Calculated properties

At the r²SCAN level, dissolved Zr in VN (P-6m2) (rich limits set by the pure elements or spontaneous vacancies, ignoring other compounds) (remark: this method missed its lab check; this route is in doubt) shows an equilibrium E<sub>a</sub> for V-vacancy-assisted diffusion from the ground-state site, V-rich of 6.36 eV and an activation energy for V-vacancy-mediated diffusion at equilibrium under N-rich conditions, referenced to the most stable site of 3.65 eV.
At the RPBE on r2SCAN geometries level, osmium impurity atoms dissolved in trigonal divanadium nitride (P-31m) (chemical potentials bounded by the elemental phases or spontaneous vacancy formation, competing compounds not considered) (remark: the same calculation in r2SCAN missed its lab check) shows an equilibrium E<sub>a</sub> for V-vacancy-assisted diffusion from the ground-state site, V-rich of 4.81 eV and an activation energy for V-vacancy-mediated diffusion at equilibrium under N-rich conditions, referenced to the most stable site of 3.53 eV.